First-principles data

| Compound | Case | Method | Remark | D_0 [eV] |
|---|---|---|---|---|
| gas-phase dissociation ZnMeF → ZnMe + F | - | CCSD(T)//ωB97X-D3(BJ) | not checked against measurements | 5.63 |
| cleavage of the HfBr$_{2}$–O bond in gas-phase HfOBr$_{2}$ | - | CCSD(T)//ωB97X-D3(BJ) | not checked against measurements | 7.33 |
| gas-phase dissociation IrMe(CO)2 → Ir(CO)2 + CH3 | - | CCSD(T)//ωB97X-D3(BJ) | not checked against measurements | 2.36 |
| cleavage of the IrO–I bond in gas-phase IrOI | - | CCSD(T)//ωB97X-D3(BJ) | not checked against measurements; some of this molecule's thresholds have a large triples correction; a ground state's spin is unsure | 2.98 |
| the gas-phase dissociation TaF5(CO) → TaF4(CO) + F | - | B2GP-PLYP-D3(BJ)//ωB97X-D3(BJ) | not checked against measurements | 6.02 |
| homolytic cleavage of the Zn–Cl bond in gaseous ZnCl | - | B2GP-PLYP-D3(BJ)//ωB97X-D3(BJ) | not checked against measurements | 2.10 |
| gas-phase dissociation Zr(CH2Ph)Cl3 → ZrCl3 + CH2Ph | - | ωB97M-V//ωB97X-D3(BJ) | not checked against measurements | 2.71 |
| gas-phase dissociation n-C3F7OCF=CF2 → CF3CF2CFOCFCF2 + F | parent molecule: perfluoro(propyl vinyl ether) | r2SCAN-D4//ωB97X-D3(BJ) | not checked against measurements | 5.02 |
| cleavage of the MoCl$_{4}$–O bond in gas-phase MoOCl$_{4}$ | - | CCSD(T)//ωB97X-D3(BJ) | not checked against measurements; some of this molecule's thresholds have a large triples correction | 4.83 |
| unimolecular gas-phase decomposition of Ru(PF$_{3}$)$_{4}$ to Ru(PF$_{3}$)$_{3}$ + PF$_{3}$ | - | B2GP-PLYP-D3(BJ)//ωB97X-D3(BJ) | not checked against measurements; a ground state's spin is unsure | 2.02 |
| the gas-phase dissociation SnMe2(CF3) → SnMe2 + CF3 | - | ωB97M-V//ωB97X-D3(BJ) | not checked against measurements | 1.78 |
| cleavage of the TiFCl–Cl bond in gas-phase TiFCl$_{2}$ | - | r2SCAN-D4//ωB97X-D3(BJ) | not checked against measurements | 4.84 |
| the gas-phase dissociation Co(MeCp) → Co + MeCp | - | PBE0-D3(BJ)//ωB97X-D3(BJ) | not checked against measurements | 2.67 |
| gas-phase dissociation GaH3(PMe3) → GaH2(PMe3) + H | - | ωB97M-V//ωB97X-D3(BJ) | not checked against measurements | 3.46 |
| gas-phase dissociation AsMe3 → AsMe2 + CH3 | - | PBE0-D3(BJ)//ωB97X-D3(BJ) | not checked against measurements | 2.69 |
| gas-phase dissociation GaH3(PMe3) → GaH3 + PMe3 | - | r2SCAN-D4//ωB97X-D3(BJ) | not checked against measurements | 1.14 |
| cleavage of the CrO–F bond in gas-phase CrOF | - | B2GP-PLYP-D3(BJ)//ωB97X-D3(BJ) | not checked against measurements; spin-contaminated | 5.73 |
| cleavage of the TiCl$_{3}$–F bond in gas-phase TiFCl$_{3}$ | - | PBE0-D3(BJ)//ωB97X-D3(BJ) | not checked against measurements | 5.32 |
| gas-phase dissociation MoCp2(NH2)2 → MoCp2(NH2) + NH2 | - | B2GP-PLYP-D3(BJ)//ωB97X-D3(BJ) | not checked against measurements | 2.16 |
| gas-phase dissociation Co(CO)2(NO)(NCMe) → Co(CO)(NO)(NCMe) + CO | NCMe: acetonitrile | PBE0-D3(BJ)//ωB97X-D3(BJ) | not checked against measurements | 1.27 |
| cleavage of the OsOCl$_{2}$–Cl bond in gas-phase OsOCl$_{3}$ | - | r2SCAN-D4//ωB97X-D3(BJ) | not checked against measurements | 2.88 |
| cleavage of the Cu(N$_{2}$)–Cl bond in gas-phase CuCl(N$_{2}$) | - | r2SCAN-D4//ωB97X-D3(BJ) | not checked against measurements; a ligand is only loosely held, with no true bond | 5.20 |
| gas-phase dissociation Mg(NEtMe)(OH) → Mg(NEtMe) + OH | - | r2SCAN-D4//ωB97X-D3(BJ) | not checked against measurements | 4.50 |
| gas-phase dissociation CH2FCHF → CHF=CHF + H | parent molecule: 1,2-difluoroethyl radical | CCSD(T)//ωB97X-D3(BJ) | not checked against measurements | 1.59 |
| cleavage of the IrF$_{5}$–F bond in gas-phase IrF$_{6}$ | - | PBE0-D3(BJ)//ωB97X-D3(BJ) | not checked against measurements; includes a large, rough spin-orbit shift | 3.08 |
| gas-phase dissociation AlEt2 → AlEt + C2H5 | - | CCSD(T)//ωB97X-D3(BJ) | not checked against measurements | 1.63 |
| gas-phase dissociation Ir(Me-amd)(CO)2 → Ir(Me-amd)(CO) + CO | Me-amd: N,N'-dimethylacetamidinato | PBE0-D3(BJ)//ωB97X-D3(BJ) | not checked against measurements | 3.00 |
| gas-phase dissociation SiF4(thf) → SiF4 + THF | thf: tetrahydrofuran | r2SCAN-D4//ωB97X-D3(BJ) | not checked against measurements | 0.27 |
| the gas-phase dissociation Cu(hfac)(vtms) → Cu(hfac) + SiMe3(vinyl) | hfac: hexafluoroacetylacetonato, vtms: vinyltrimethylsilane | ωB97M-V//ωB97X-D3(BJ) | not checked against measurements | 1.76 |
| cleavage of the Nb(O)H–H bond in gas-phase Nb(O)H$_{2}$ | - | CCSD(T)//ωB97X-D3(BJ) | not checked against measurements; some of this molecule's thresholds have a large triples correction | 2.92 |
| cleavage of the GeCl$_{3}$(NH$_{3}$)–Cl bond in gas-phase GeCl$_{4}$(NH$_{3}$) | - | PBE0-D3(BJ)//ωB97X-D3(BJ) | not checked against measurements | 3.29 |
| homolytic cleavage of the Li–I bond in gaseous LiI | - | PBE0-D3(BJ)//ωB97X-D3(BJ) | not checked against measurements | 3.40 |